Simulation summary

LaPtCuSn2 (P4/nmm), (101) surface by RPBE => RPBE ΔE_ads(*C) 2.98 eV, ΔE_CH3* (RPBE) 0.72 eV, RPBE adsorption energy of C relative to that of CH3 2.26 eV
CoGeTe (Pbca, No. 61), (001) face by RPBE => RPBE ΔE_ads(*C) 3.42 eV, ΔE_CH3* (RPBE) 1.29 eV, RPBE adsorption energy of C relative to that of CH3 2.13 eV
cubic NpPd3, (100) face by RPBE => RPBE ΔE_ads(*C) 2.47 eV, RPBE ΔE_ads(*O) -1.26 eV, carbon adsorption energy minus oxygen adsorption energy calculated with the RPBE functional 3.73 eV
NdRhCuGe2 (Cmme, No. 67), (131) face by RPBE => RPBE ΔE_ads(*C) 3.16 eV, ΔE_CH3* (RPBE) 0.90 eV, RPBE adsorption energy of C relative to that of CH3 2.26 eV
NiAsP (Pmn2_1, No. 31), (110) face by RPBE => RPBE ΔE_ads(*C) 3.44 eV, ΔE_CH3* (RPBE) 0.33 eV, RPBE adsorption energy of C relative to that of CH3 3.11 eV
NdNi2As2 (P4/nmm), (112) surface by RPBE => RPBE ΔE_ads(*C) 2.74 eV
Nd2NiRhC4 (Pmm2, No. 25), (111) face by RPBE => RPBE ΔE_ads(*C) 2.37 eV
ThIrSn (P-62m), (11-21) surface by RPBE => RPBE ΔE_ads(*C) 2.79 eV
B2 PdBe, (110) face by RPBE => RPBE ΔE_ads(*C) 2.68 eV, RPBE ΔE_ads(*O) -1.10 eV, carbon adsorption energy minus oxygen adsorption energy calculated with the RPBE functional 3.78 eV
PdPb2 (I4/mcm, No. 140), (110) face by RPBE => RPBE ΔE_ads(*C) 3.99 eV, ΔE_CH3* (RPBE) 1.39 eV, RPBE adsorption energy of C relative to that of CH3 2.60 eV
Rh3Ga4Ge3 (R-3m, No. 166), (0001) face by RPBE => RPBE ΔE_ads(*C) 3.70 eV, ΔE_CH3* (RPBE) 0.65 eV, RPBE adsorption energy of C relative to that of CH3 3.05 eV
LaRhZn (Pnma, No. 62), (101) face by RPBE => RPBE ΔE_ads(*C) 2.40 eV
MoNi2P3 (P-6m2), (0001) surface by RPBE => RPBE ΔE_ads(*C) 2.73 eV, RPBE ΔE_ads(*O) 0.11 eV
ScCuPb (P63mc), (10-12) surface by RPBE => RPBE ΔE_ads(*C) 2.04 eV, RPBE ΔE_ads(*O) -2.27 eV, carbon adsorption energy minus oxygen adsorption energy calculated with the RPBE functional 4.31 eV
EuIrP (P2_13, No. 198), (110) face by RPBE => RPBE ΔE_ads(*C) 2.47 eV
AcNi2Ga3 (Cmcm, No. 63), (110) face by RPBE => RPBE ΔE_ads(*C) 2.38 eV
ThRhP (P-6m2, No. 187), (10-11) face by RPBE => RPBE ΔE_ads(*C) 2.46 eV
LaRhGe2 (Cmcm, No. 63), (131) face by RPBE => RPBE ΔE_ads(*C) 2.83 eV, ΔE_CH3* (RPBE) 0.78 eV, RPBE adsorption energy of C relative to that of CH3 2.05 eV
Ni2IrZn2 (C2/m), (100) surface by RPBE => RPBE ΔE_ads(*C) 2.19 eV